DFT results

Compound; Symmetry; Case; Method; Remark; Transition level above the bulk valence band (0/-1, in the bulk) [eV]
indium phosphide; F-43m, #216; In-site Mn at the 30° P-core Shockley partial, Burgers vector 1/6⟨112⟩, line along ⟨110⟩, glide plane (111), core structure: glide set, with its core atoms paired along the line, one defect per 16.7 Å of line; r²SCAN; not checked against measurements; 0.17